Computed values

Within PET-OMat-S (machine-learned potential), a neutral selenium-on-lead antisite defect (Se(Pb)) (site 1 of 3) in ordered PbSe0.8Te0.2 [C2/m] (30-atom supercell, referenced to the pure elements) is found to have an E_form of 1.85 eV.